Simulation summary

We ran r²SCAN with HSE06 band edges on S on the P site (S_{P}) in Ag3Sn2Si3P6 (space group I-43m) and found that its zero phonon line (hole capture at charge 0) is 0.31 eV, its relaxation energy (hole capture at charge 0) is 0.08 eV, its emission peak if radiative (hole capture at charge 0) is 0.23 eV and its emission width at 300 K (hole capture at charge 0) is 0.15 eV.
We ran r²SCAN+rVV10 with HSE06 band edges on the Te vacancy (V_{Te}) in Sr3TeS2 (space group Immm) (remark: further charges may be stable) and found that its zero phonon line (electron capture at charge +2) is 1.66 eV, its relaxation energy (electron capture at charge +2) is 0.46 eV, its mean phonon energy (electron capture at charge +2) is 22 meV, its lower bound on the Huang Rhys factor (electron capture at charge +2) is 20.9, its classical barrier to nonradiative capture (electron capture at charge +2) is 0.76 eV and its emission peak if radiative (electron capture at charge +2) is 1.19 eV.